Calculated properties

crystal & system & method & remark & impurity segregation energy from substitutional solution in bulk copper, energetically most favourable site (negative if bound) [eV] \\
\hline
Al segregated at the Σ5 (310)[001] symmetric tilt grain boundary in fcc Cu & one solute atom per 0.81 nm² & RPBE & the same calculation in r2SCAN missed its lab check & -0.10 \\